First-principles data

We ran DFT-r2SCAN on vanadium-site Ti in Ta2V3Co [R-3m] (1 in every 12 substituted) and found that its density of states within about 0.4 eV of the Fermi level is 0.998 states/eV per atom.
We ran DFT-r2SCAN on PtAg3 [Pm-3m] and found that its volume is 16.7 Å³/atom.
We ran DFT-PBEsol on ordered Sr1.5Ca0.5IrAuIn4 [Cm] and found that its formation energy is -0.50 eV/atom.
When Ru4Co(0001) surface [R-3m] (d_slab = 10.6 Å) is calculated with DFT-PBEsol, the surface energy is 2.72 J/m2.
When Co6BSnPb [F-43m] is calculated with rSCAN, the magnetic moment is 1.00 μB/atom.
We ran r2SCAN+rVV10 on HfPt2Ni [P4/mmm] and found that its density of states within about 0.4 eV of the Fermi level is 0.227 states/eV per atom.
When a (100)-cut slab of CrB (~9 Å thick) is calculated with TM, the density of states within about 0.2 eV of the Fermi level is 0.777 states/eV per atom.
We ran DFT-HSE06 on a neutral Ag vacancy (site 1 of 3) in Ba2Ag4BiAs3 [P-4m2] (30-atom cell) and found that its density of states within about 0.4 eV of the Fermi level is 0.292 states/eV per atom.
We ran DFT-r2SCAN on AgCuIn2Te4 [I-42m] and found that its volume is 32.1 Å³/atom.
We ran PBEsol+DMFT on Mn6Ge2P [P-62m] and found that its largest lasting moment of a d shell in the paramagnet is 2.591 μB and its largest instantaneous moment of a d shell is 2.979 μB.
When the (110) surface of Ni [Fm-3m] (7.3 Å film) is calculated with DFT (LDA), the density of states within about 0.2 eV of the Fermi level is 1.865 states/eV per atom, the spin polarisation near the Fermi level is -82.79 % and the largest spin moment on one atom is 0.749 μB.
We ran r2SCAN+rVV10 on Al-site Ga (next to 3 Ag, 6 Al and 3 Co) in Co2AgAl2 [R3m] (1 in every 14 substituted) (remark: doubtful: the cells may be in different spin or electronic states, so their differences needn't come from the stated change) and found that its density of states within about 0.4 eV of the Fermi level is 0.537 states/eV per atom, its spin polarisation near the Fermi level is -38.37 % and its net spin moment of the cell is 20.52 μB.